Calculated properties

With r2SCAN meta-GGA, we obtain for WTh$_{2}$TeO$_{10}$ (#2) a conduction-band effective mass of 1.34 m0.
Calculations on BeCaAsI (#164) with r2SCAN meta-GGA yield a conduction-band effective mass of 0.43 m0.
Calculations on LiIn2SbO6 (Pmn21) with r2SCAN meta-GGA yield a conduction-band effective mass of 0.30 m0.
Calculations on caesium silver antimony bromide double perovskite (#225) with r²SCAN+rVV10 yield a conduction-band effective mass of 0.28 m0.
Calculations on InSbO4 (Cmmm) with r2SCAN meta-GGA yield a conduction-band effective mass of 0.23 m0.
With r²SCAN+rVV10, we obtain for RhI$_{2}$Cl (#12) a conduction-band effective mass of 1.17 m0.
Calculations on SnBeN$_{2}$ (#33) with r2SCAN meta-GGA yield a conduction-band effective mass of 0.24 m0.
With r²SCAN+rVV10, we obtain for SrAl2Te4 (I422) a conduction-band effective mass of 0.31 m0.
Calculations on BiNaO$_{2}$ (#15) with GGA-PBE yield a conduction-band effective mass of 0.46 m0.
Calculations on InRhK$_{2}$H$_{6}$ (#225) (carriers: electrons) with HSE06 with spin-orbit coupling where it matters yield a conduction-band effective mass of 0.30 m0.
Calculations on CaZn4O5 (I-4) with r2SCAN meta-GGA yield a conduction-band effective mass of 0.29 m0.
Calculations on InBa$_{2}$SbSe$_{5}$ (#36) with r²SCAN+rVV10 yield a conduction-band effective mass of 0.25 m0.
With r2SCAN meta-GGA, we obtain for CaB$_{3}$C$_{4}$N (#187) a conduction-band effective mass of 0.59 m0.
With r²SCAN+rVV10, we obtain for MnLiSb (#216) a conduction-band effective mass of 0.79 m0.
With HSE06 with spin-orbit coupling where it matters, we obtain for ordered Zr$_{0.5}$Ti$_{0.5}$S$_{3}$ (#6) (carriers: electrons) a conduction-band effective mass of 0.79 m0.
With r²SCAN+rVV10, we obtain for Ga$_{2}$Ca$_{3}$N$_{4}$ (#15) a conduction-band effective mass of 0.29 m0.
Calculations on molybdenum(IV) selenide (MoSe$_{2}$) (#194) with r2SCAN meta-GGA yield a conduction-band effective mass of 0.57 m0. In experiments on MoSe2 (P63/mmc), the electron mass is 0.8 m_e (monolayer).
With r²SCAN+rVV10, we obtain for CaGeTe$_{2}$ (#166) a conduction-band effective mass of 0.35 m0.
Calculations on CrGa$_{2}$S$_{4}$ (#12) with r²SCAN+rVV10 yield a conduction-band effective mass of 0.39 m0.
Calculations on MgLiAs (#62) with r2SCAN meta-GGA yield a conduction-band effective mass of 0.30 m0.
With r2SCAN meta-GGA, we obtain for Li2MnN2 (P-3m1) a conduction-band effective mass of 1.21 m0.
Calculations on GaTeI (P3m1) with r²SCAN+D4 yield a conduction-band effective mass of 0.17 m0.
With r²SCAN+rVV10, we obtain for indium oxide bromide (InOBr) (#59) a conduction-band effective mass of 0.29 m0.
Calculations on ReMg$_{4}$N$_{5}$ (#87) with r²SCAN+rVV10 yield a conduction-band effective mass of 0.42 m0.